{"formula": "Zn₄In₂O₇ (zinc indium oxide)", "sg": "P6₃/mmc", "xc": "DFT (r2SCAN)", "bulk modulus B_0 [GPa]": 151}
{"formula": "LaMg2Si2", "sg": "P4/mmm", "xc": "DFT (r2SCAN)", "bulk modulus B_0 [GPa]": 69}
{"formula": "IrLaSiO", "sg": "P4/nmm", "xc": "DFT (r2SCAN)", "bulk modulus B_0 [GPa]": 106}
{"formula": "Y₂O₄", "sg": "P2₁/c", "xc": "DFT (r2SCAN)", "bulk modulus B_0 [GPa]": 156}
{"formula": "InK₄Br₄Cl", "sg": "I4/m", "xc": "r2SCAN+rVV10", "bulk modulus B_0 [GPa]": 19}
{"formula": "intermetallic Hf₂RuZn", "sg": "Fm-3m", "xc": "DFT (r2SCAN)", "bulk modulus B_0 [GPa]": 162}
{"formula": "Hf₂Si (hafnium silicide)", "sg": "P6₂22", "xc": "DFT (r2SCAN)", "bulk modulus B_0 [GPa]": 147}
{"formula": "cubic pyrochlore Y₂Ge₂O₇", "xc": "DFT (r2SCAN)", "bulk modulus B_0 [GPa]": 216}